crystal & case & functional & remark & transition level above valence band of Si0.25Ge0.75 (0/-1) [eV] \\
\hline
Ge dangling bond (backed by two Ge and one Si) with N in place of the Ge near the interface of SiO2 on relaxed Si0.25Ge0.75(001) & within Si$_{0.25}$Ge$_{0.75}$, 0.5 Å from interface no. 2 & TASK & one site in one model; one charge is only metastable; the same calculation in HSE06 missed its lab check & 0.94 \\